Simulation summary

Compound; Symmetry; Method; Formation energy [eV atom⁻¹]
Fe1 Ir1 Ta3 V3; R3; r²SCAN; -0.24